Computed values

At the r2SCAN+rVV10 level, stannite CuZn2GaSe4 (I-42m) (temperature: 300) shows a LTC in the direction of easiest heat flow at room temperature from the phonon Boltzmann equation at the r2SCAN level of 10.41 W/mK, an isotopically pure average lattice thermal conductivity at room temperature (r2SCAN, BTE) of 10.19 W/mK, a four-phonon scattering rate of heat-carrying phonons normalized to their total rate at room temperature (Boltzmann equation, r2SCAN functional) of 14.2 %, a Λ at κ_cum/κ_L = 0.5 (r2SCAN phonon BTE, 300 K) of 161.6 nm, a BTE-calculated LTC along the a axis at room temperature using r2SCAN of 9.80 W/mK and a b-axis lattice thermal conductivity at room temperature from the Boltzmann transport equation with r2SCAN of 9.80 W/mK.

At the r²SCAN level, AuInGeTe4 (I-4) (temperature: 300) shows a LTC in the direction of easiest heat flow at room temperature from the phonon Boltzmann equation at the r2SCAN level of 1.05 W/mK, an isotopically pure average lattice thermal conductivity at room temperature (r2SCAN, BTE) of 0.97 W/mK, a four-phonon scattering rate of heat-carrying phonons normalized to their total rate at room temperature (Boltzmann equation, r2SCAN functional) of 17.7 %, a Λ at κ_cum/κ_L = 0.5 (r2SCAN phonon BTE, 300 K) of 51.8 nm, a BTE-calculated LTC along the a axis at room temperature using r2SCAN of 1.05 W/mK and a b-axis lattice thermal conductivity at room temperature from the Boltzmann transport equation with r2SCAN of 1.05 W/mK.